Simulation summary

According to r2SCAN meta-GGA, an O atom (neighbours Ga at 1.85 Å (which has 4 O), Zn at 2.03 Å (4 O), In at 2.13 Å (5 O); 3.26 Å from the defect) at an O vacancy (charge +2; the missing O was bonded to 3 In; nearest metals In at 2.3 Å, In at 2.5 Å, In at 3.0 Å, In at 3.2 Å and In at 3.3 Å) in amorphous indium gallium zinc oxide with an atomic ratio of In:Ga:Zn = 5:1:6 (remark: such values missed their lab check; a learned potential made the glass; includes a lasting rearrangement of the glass) has a ¹⁷O quadrupole coupling C_Q (eQV_zz/h) of 5.40 MHz and an EFG asymmetry parameter η of 0.19.
At the r2SCAN with semicore states level, an O atom (bonded to 3 In and 1 Ga at 1.86 to 2.55 Å) in amorphous In-Ga oxide (In:Ga = 3:1) (defect-free, quenched sample 3) (remark: such values missed their lab check; a learned potential made the glass) shows a ¹⁷O quadrupole coupling C_Q (eQV_zz/h) of -2.78 MHz.
According to r2SCAN meta-GGA, an O atom (bonded to 2 Ga and 1 Zn; 2.94 Å from the defect) at an O vacancy (charge +2; the missing O was bonded to 2 In and 1 Ga; nearest metals In at 2.3 Å, In at 2.5 Å, Ga at 3.0 Å, In at 3.2 Å and Ga at 3.4 Å) in amorphous InGaZnO4 (a-InGaZnO4) (remark: such values missed their lab check; a learned potential made the glass) has a ¹⁷O quadrupole coupling C_Q (eQV_zz/h) of 4.50 MHz and an EFG asymmetry parameter η of 0.54.
At the r2SCAN meta-GGA level, an O atom (bonded to 1 In and 2 Ga; 2.96 Å from the defect) at an O vacancy (charge 0; the missing O was bonded to 3 Ga; nearest metals Ga at 1.4 Å, Ga at 1.6 Å, Ga at 2.1 Å, Ga at 2.8 Å and Ga at 3.4 Å) in amorphous indium gallium zinc oxide with an atomic ratio of In:Ga:Zn = 1:4:1 (remark: such values missed their lab check; a learned potential made the glass) shows a ¹⁷O quadrupole coupling C_Q (eQV_zz/h) of 5.91 MHz and an EFG asymmetry parameter η of 0.55.
According to HSE06 on r2SCAN geometries, an O atom (bonded to 3 Ga; 3.41 Å from the defect) at an O vacancy holding two H (charge 0; as two H on metals; the missing O was bonded to 3 Ga; nearest metals Ga at 1.6 Å, Ga at 1.8 Å, Ga at 2.7 Å, Ga at 2.8 Å and Ga at 3.4 Å) in amorphous Ga2O3 (remark: such values missed their lab check; a learned potential made the glass) has a ¹⁷O quadrupole coupling C_Q (eQV_zz/h) of 5.28 MHz.
According to r2SCAN meta-GGA, an O atom (bonded to 1 In, 2 Ga and 1 Zn; 3.89 Å from the defect) at interstitial H (charge -1; as a hydroxyl; nearest metals Ga at 2.3 Å, In at 2.4 Å, Ga at 2.6 Å, Zn at 2.6 Å and In at 2.6 Å) in amorphous In-Ga-Zn oxide (In:Ga:Zn = 1:2:1) (remark: such values missed their lab check; a learned potential made the glass; metals trap two of the electrons, and in HSE06 such forms are almost never as stable as charge +1; includes a lasting rearrangement of the glass) has a ¹⁷O quadrupole coupling C_Q (eQV_zz/h) of -1.74 MHz and an EFG asymmetry parameter η of 0.60.
According to LAK on r2SCAN geometries, an O atom (bonded to 3 In at 2.07 to 2.12 Å) in amorphous In2O3 (a-In2O3) (pristine, quenched model 1) (remark: such values missed their lab check; a learned potential made the glass) has a ¹⁷O quadrupole coupling C_Q (eQV_zz/h) of 5.09 MHz.
According to LAK on r2SCAN geometries, an O atom (neighbours Zn at 1.94 Å (which has 4 O), Zn at 2.00 Å (5 O), Zn at 2.01 Å (5 O), In at 2.13 Å (5 O); 3.88 Å from the defect) at interstitial H (charge -1; as H on metal; nearest metals In at 1.7 Å, In at 2.1 Å, Zn at 2.9 Å, Ga at 3.0 Å and In at 3.1 Å) in amorphous indium gallium zinc oxide with an atomic ratio of In:Ga:Zn = 4:2:3 (remark: such values missed their lab check; a learned potential made the glass; usually not the lowest form at this charge) has a ¹⁷O quadrupole coupling C_Q (eQV_zz/h) of -1.99 MHz and an EFG asymmetry parameter η of 0.61.
According to HSE06 on r2SCAN geometries, an O atom (bonded to 4 Zn; 2.42 Å from the defect) at an O vacancy (charge +2; the missing O was bonded to 4 Zn; nearest metals Zn at 1.9 Å, Zn at 2.4 Å, Zn at 2.7 Å, Zn at 2.8 Å and Ga at 3.1 Å) in a-Ga-Zn-O (cation ratio Ga:Zn = 1:5) (remark: such values missed their lab check; a learned potential made the glass; includes a lasting rearrangement of the glass) has a ¹⁷O quadrupole coupling C_Q (eQV_zz/h) of -1.84 MHz.
At the HSE06 on r2SCAN geometries level, an O atom (bonded to 1 In and 2 Ga; 3.10 Å from the defect) at interstitial H (charge +1; as a hydroxyl; nearest metals Ga at 2.4 Å, In at 2.5 Å, Ga at 2.6 Å, In at 2.7 Å and Ga at 2.8 Å) in a-In-Ga-O (cation ratio In:Ga = 1:2) (remark: such values missed their lab check; a learned potential made the glass) shows a ¹⁷O quadrupole coupling C_Q (eQV_zz/h) of 5.47 MHz.
At the HSE06 on r2SCAN geometries level, an O atom (bonded to 2 In, 1 Ga and 1 Zn; 3.26 Å from the defect) at an O vacancy (charge +2; the missing O was bonded to 1 In, 2 Ga and 1 Zn; nearest metals Zn at 2.3 Å, In at 2.6 Å, Ga at 2.8 Å, Ga at 2.9 Å and Ga at 3.1 Å) in amorphous indium gallium zinc oxide with an atomic ratio of In:Ga:Zn = 1:3:6 (remark: such values missed their lab check; a learned potential made the glass; the sign means little, as η is near 1) shows a ¹⁷O quadrupole coupling C_Q (eQV_zz/h) of -3.42 MHz.
According to HSE06 on r2SCAN geometries, an O atom (bonded to 1 In, 1 Ga and 1 Zn; 2.88 Å from the defect) at an O vacancy (charge +2; the missing O was bonded to 1 In, 1 Ga and 2 Zn; nearest metals Zn at 2.3 Å, In at 2.7 Å, Zn at 2.7 Å, Ga at 2.9 Å and Ga at 3.3 Å) in amorphous indium gallium zinc oxide with an atomic ratio of In:Ga:Zn = 3:1:2 (remark: such values missed their lab check; a learned potential made the glass) has a ¹⁷O quadrupole coupling C_Q (eQV_zz/h) of 3.75 MHz.
At the LAK on r2SCAN geometries level, an O atom (bonded to 2 Ga and 2 Zn at 1.87 to 2.11 Å) in amorphous indium gallium zinc oxide with an atomic ratio of In:Ga:Zn = 1:3:2 (pristine, quenched model 5) (remark: such values missed their lab check; a learned potential made the glass) shows a ¹⁷O quadrupole coupling C_Q (eQV_zz/h) of -2.64 MHz.
At the LAK on r2SCAN geometries level, an O atom (bonded to 1 In and 2 Ga; 3.28 Å from the defect) at an O vacancy (charge 0; the missing O was bonded to 2 In and 1 Ga; nearest metals In at 1.8 Å, In at 2.3 Å, Ga at 3.0 Å, Ga at 3.1 Å and Ga at 3.3 Å) in a-In-Ga-O (cation ratio In:Ga = 1:1) (remark: such values missed their lab check; a learned potential made the glass; the sign means little, as η is near 1) shows a ¹⁷O quadrupole coupling C_Q (eQV_zz/h) of 4.67 MHz.
According to r2SCAN meta-GGA, an O atom (bonded to 2 In and 1 Ga; 3.27 Å from the defect) at interstitial H (charge -1; as a hydroxyl; nearest metals Ga at 2.4 Å, Zn at 2.5 Å, In at 2.6 Å, Zn at 2.7 Å and Ga at 3.1 Å) in amorphous indium gallium zinc oxide with an atomic ratio of In:Ga:Zn = 2:1:1 (remark: such values missed their lab check; a learned potential made the glass; metals trap two of the electrons, and in HSE06 such forms are almost never as stable as charge +1; includes a lasting rearrangement of the glass) has a ¹⁷O quadrupole coupling C_Q (eQV_zz/h) of 4.58 MHz and an EFG asymmetry parameter η of 0.39.
According to LAK on r2SCAN geometries, an O atom (bonded to 1 In and 2 Ga; 2.52 Å from the defect) at interstitial H (charge -1; as a hydroxyl; nearest metals Ga at 2.4 Å, In at 2.8 Å, In at 2.9 Å, In at 3.1 Å and Ga at 3.1 Å) in amorphous indium gallium zinc oxide with an atomic ratio of In:Ga:Zn = 3:2:1 (remark: such values missed their lab check; a learned potential made the glass; metals trap two of the electrons, and in HSE06 such forms are almost never as stable as charge +1; includes a lasting rearrangement of the glass) has a ¹⁷O quadrupole coupling C_Q (eQV_zz/h) of 4.54 MHz.
According to LAK on r2SCAN geometries, an O atom (bonded to 1 Ga and 3 Zn at 1.87 to 2.09 Å) in a-Ga-Zn-O (cation ratio Ga:Zn = 1:1) (pristine, quenched model 1) (remark: such values missed their lab check; a learned potential made the glass) has a ¹⁷O quadrupole coupling C_Q (eQV_zz/h) of -3.50 MHz.
At the r2SCAN meta-GGA level, an O atom (bonded to 1 In, 1 Ga and 2 Zn; 3.01 Å from the defect) at an O vacancy (charge 0; the missing O was bonded to 1 In, 1 Ga and 1 Zn; nearest metals Ga at 1.4 Å, In at 1.8 Å, Zn at 2.5 Å, In at 3.5 Å and In at 3.5 Å) in amorphous In-Ga-Zn oxide (In:Ga:Zn = 1:1:4) (remark: such values missed their lab check; a learned potential made the glass) shows a ¹⁷O quadrupole coupling C_Q (eQV_zz/h) of 2.03 MHz and an EFG asymmetry parameter η of 0.25.
According to r2SCAN meta-GGA, an O atom (bonded to 1 In and 3 Zn; 3.06 Å from the defect) at an O vacancy (charge 0; the missing O was bonded to 3 In and 1 Zn; nearest metals In at 2.0 Å, In at 2.0 Å, In at 2.7 Å, Zn at 2.7 Å and Zn at 2.9 Å) in a-In-Zn-O (cation ratio In:Zn = 1:3) (remark: such values missed their lab check; a learned potential made the glass; it may ionize in a larger cell; the sign means little, as η is near 1) has a ¹⁷O quadrupole coupling C_Q (eQV_zz/h) of 3.27 MHz and an EFG asymmetry parameter η of 0.97.
At the HSE06 on r2SCAN geometries level, an O atom (bonded to 3 In and 1 Zn; 3.15 Å from the defect) at an O vacancy (charge +2; the missing O was bonded to 4 In; nearest metals In at 2.3 Å, In at 2.3 Å, In at 2.3 Å, In at 2.5 Å and In at 3.3 Å) in a-In-Zn-O (cation ratio In:Zn = 1:1) (remark: such values missed their lab check; a learned potential made the glass; the structure isn't a minimum in HSE06; includes a lasting rearrangement of the glass) shows a ¹⁷O quadrupole coupling C_Q (eQV_zz/h) of -1.48 MHz.
According to HSE06 on r2SCAN geometries, an O atom (bonded to 1 In and 2 Ga; 3.29 Å from the defect) at interstitial H (charge -1; as H on metal; nearest metals Zn at 1.6 Å, Ga at 1.9 Å, Zn at 2.3 Å, Ga at 2.8 Å and Ga at 3.0 Å) in amorphous indium gallium zinc oxide with an atomic ratio of In:Ga:Zn = 2:3:1 (remark: such values missed their lab check; a learned potential made the glass; usually not the lowest form at this charge) has a ¹⁷O quadrupole coupling C_Q (eQV_zz/h) of 4.14 MHz.
According to LAK on r2SCAN geometries, an O atom (bonded to 1 Ga and 3 Zn at 1.92 to 2.04 Å) in a-Ga-Zn-O (cation ratio Ga:Zn = 1:2) (pristine, quenched model 2) (remark: such values missed their lab check; a learned potential made the glass) has a ¹⁷O quadrupole coupling C_Q (eQV_zz/h) of 1.85 MHz.
According to LAK on r2SCAN geometries, an O atom (bonded to 2 Ga and 1 Zn; to 1 Ga and 2 Zn without the defect; 3.31 Å from the defect) at interstitial H (charge -1; as a hydroxyl; nearest metals Zn at 2.4 Å, Zn at 2.5 Å, Zn at 2.6 Å, Zn at 2.8 Å and Ga at 2.8 Å) in a-Ga-Zn-O (cation ratio Ga:Zn = 2:1) (remark: such values missed their lab check; a learned potential made the glass; metals trap two of the electrons, and in HSE06 such forms are almost never as stable as charge +1; includes a lasting rearrangement of the glass) has a ¹⁷O quadrupole coupling C_Q (eQV_zz/h) of 4.70 MHz.
At the LAK on r2SCAN geometries level, an O atom (bonded to 3 In; 3.18 Å from the defect) at an O vacancy holding two H (charge +2; as one H on metal and a hydroxyl; the missing O was bonded to 3 In and 1 Zn; nearest metals In at 2.0 Å, In at 2.5 Å, In at 2.6 Å, Zn at 2.6 Å and In at 3.6 Å) in amorphous indium gallium zinc oxide with an atomic ratio of In:Ga:Zn = 5:1:3 (remark: such values missed their lab check; a learned potential made the glass) shows a ¹⁷O quadrupole coupling C_Q (eQV_zz/h) of 5.69 MHz.